- Co3Pt4Cu5 (space group P3m1, trigonal), [11-20] axis strained uniaxially by -0.75%: HISS N(E) within ~0.4 eV of EF 0.310 states/eV per atom, spin polarization near EF 1.73 %, maximum local spin moment 1.955 μ_B